rhombohedral CuAgPt2Sc4 (space group R-3m, No. 166) by PBEsol => density of electronic states g(E) within roughly 0.4 eV on either side of the Fermi level 0.713 states/eV per atom
GaZnCuIr, (100) film, roughly 10 Å in thickness, outermost Cu sites occupied by Ag by LDA (remark: doubtful) => density of electronic states g(E) within roughly 0.2 eV on either side of the Fermi level 0.395 states/eV per atom